Ag3PTe4 (100) surface (Pmn21, orthorhombic), 13.0 Å thick; hybrid DFT (HSE06); mean distance to the nearest neighbour: 2.600 Å; distance between the film's outermost nuclei: 12.37 Å; shortest distance between two atoms: 2.471 Å
ZrSnS4, neutral S_Sn in a sheet, periodic cell with 36 atoms; HSE12s; calculated widest gap near the Fermi level: 2.046 eV; calculated gap between filled and empty levels: 2.046 eV